Calculated properties

According to r2SCAN with HSE06 band edges, Mg on Al's site in ZnInAlO4 (Cmcm) (remark: further charges may be stable) has an emission width at 300 K (electron capture at charge 0) of 0.62 eV.